First-principles data

CsMnCrBr6 [R3], transition: Curie / r2SCAN+U+rVV10 fit to orders, mean field / mean-field Curie temperature from energy mapping: 325 K